{"formula": "Cu₈CaBaSb₄", "sg": "C2/m", "xc": "DFT-PBEsol", "density of states within about 0.4 eV of the Fermi energy [states/eV per atom]": 0.363}
{"formula": "HfZrCu2Ga2", "sg": "P-6m2", "case": "+1% uniaxial strain along [0001]", "xc": "r²SCAN+SOC", "density of states within about 0.4 eV of the Fermi energy [states/eV per atom]": 0.622, "energy relative to the unstrained structure [meV per atom]": 0.249, "σ_uniaxial (tensile > 0) [GPa]": 1.050}
{"formula": "BiPt₂SbAs₂", "sg": "P2₁", "xc": "WC", "density of states within about 0.4 eV of the Fermi energy [states/eV per atom]": 0.204}
{"formula": "RuNb₃Hf₂N₆", "sg": "Amm2", "xc": "DFT (r2SCAN)", "density of states within about 0.4 eV of the Fermi energy [states/eV per atom]": 0.388}
{"formula": "Ge5Si8C", "sg": "R3m", "xc": "vdW-DF", "density of states within about 0.4 eV of the Fermi energy [states/eV per atom]": 0.054}
{"formula": "Zn₂Au₂Pb₃P₄", "sg": "P3̄m1", "xc": "AM05", "density of states within about 0.4 eV of the Fermi energy [states/eV per atom]": 0.205}
{"formula": "La₄Ba₄Sb₃As", "sg": "Amm2", "xc": "DFT (r2SCAN)", "density of states within about 0.4 eV of the Fermi energy [states/eV per atom]": 0.988}
{"formula": "PbSnFe", "sg": "Ima2", "case": "spins antiparallel between neighbouring (001) planes", "xc": "r²SCAN+rVV10", "density of states within about 0.4 eV of the Fermi energy [states/eV per atom]": 0.456, "largest single-site spin moment (m_max) [Bohr magnetons]": 2.779}